Calculated properties

compound; system; functional; remark; result
a-In2O3; "In atom (bonded to 5 O; 3.76 Å from the defect) at an O vacancy holding two H (charge +2; as one H on metal and a hydroxyl; the missing O was bonded to 4 In; nearest metals In at 2.1 Å, In at 2.5 Å, In at 2.8 Å, In at 2.9 Å and In at 3.5 Å)"; HSE06 on r2SCAN geometries; "such values missed their lab check, which had only other elements; a learned potential made the glass"; C_Q (e²qQ/h) of ¹¹⁵In 202 MHz
amorphous InGaZnO4 generated with a cooling rate of 270 K/ps; "In atom (bonded to 5 O; to 6 O without the defect; 2.58 Å from the defect) at an O vacancy holding one H (charge +1; as H on metal; the missing O was bonded to 2 In and 1 Ga; nearest metals Ga at 1.9 Å, In at 2.3 Å, In at 2.6 Å, Zn at 2.8 Å and In at 3.1 Å)"; r2SCAN meta-GGA; "such values missed their lab check, which had only other elements; a learned potential made the glass"; "C_Q (e²qQ/h) of ¹¹⁵In 275 MHz; asymmetry parameter of the nuclear quadrupole interaction 0.84"
a-In–Ga–Zn–O with cation ratio In:Ga:Zn = 5:1:3; "In atom (bonded to 6 O; 3.05 Å from the defect) at interstitial H (charge +1; as a hydroxyl; nearest metals Zn at 2.4 Å, In at 2.7 Å, In at 2.9 Å, In at 2.9 Å and In at 2.9 Å)"; LAK on r2SCAN geometries; "such values missed their lab check, which had only other elements; a learned potential made the glass; includes a lasting rearrangement of the glass"; C_Q (e²qQ/h) of ¹¹⁵In -209 MHz
amorphous In-Ga-Zn oxide (In:Ga:Zn = 4:1:1); In atom (bonded to 6 O at 2.05 to 2.35 Å), defect-free, quenched sample 2; HSE06 on r2SCAN geometries; "such values missed their lab check, which had only other elements; a learned potential made the glass; the sign means little, as η is near 1"; C_Q (e²qQ/h) of ¹¹⁵In -235 MHz
a-In-Ga-O (cation ratio In:Ga = 3:1); "In atom (with a share of the trapped electrons; neighbours O at 2.12, 2.22, 2.24, 2.27 and 2.61 Å; nearest metal In at 2.79 Å; 5.37 Å from the defect) at an O vacancy holding one H (charge -1; as H on metal; the missing O was bonded to 3 In and 1 Ga; nearest metals Ga at 1.6 Å, In at 2.3 Å, In at 2.6 Å, In at 3.0 Å and In at 3.6 Å)"; HSE06 on r2SCAN geometries; "such values missed their lab check, which had only other elements; a learned potential made the glass; it may ionize in a larger cell; metals trap two of the electrons, and in HSE06 such forms are almost never as stable as charge +1"; "C_Q (e²qQ/h) of ¹¹⁵In -158 MHz; asymmetry parameter of the nuclear quadrupole interaction 0.59"
a-In–Ga–Zn–O with cation ratio In:Ga:Zn = 2:1:1; In atom (bonded to 6 O at 2.06 to 2.56 Å), quenched sample no. 4, free of defects; LAK on r2SCAN geometries; "such values missed their lab check, which had only other elements; a learned potential made the glass"; C_Q (e²qQ/h) of ¹¹⁵In 276 MHz
a-In-Zn-O (cation ratio In:Zn = 1:2); In atom (bonded to 5 O at 2.08 to 2.18 Å), quenched sample no. 2, free of defects; LAK on r2SCAN geometries; "such values missed their lab check, which had only other elements; a learned potential made the glass"; C_Q (e²qQ/h) of ¹¹⁵In 148 MHz
a-In–Ga–Zn–O with cation ratio In:Ga:Zn = 3:1:2; "In atom (bonded to 5 O; 3.89 Å from the defect) at an O vacancy (charge 0; the missing O was bonded to 1 In, 2 Ga and 1 Zn; nearest metals In at 1.7 Å, Ga at 2.0 Å, Zn at 2.1 Å, Ga at 2.2 Å and In at 3.7 Å)"; HSE06 on r2SCAN geometries; "such values missed their lab check, which had only other elements; a learned potential made the glass; it may ionize in a larger cell"; C_Q (e²qQ/h) of ¹¹⁵In 98 MHz